{"compound": "GeZrO4", "space_group": "Cmmm", "method": "DFT (LDA)", "electron effective mass m* [m0]": 0.38}
{"compound": "HO", "space_group": "P41212", "method": "rev-vdW-DF2", "remark": "doubtful", "electron effective mass m* [m0]": 2.40}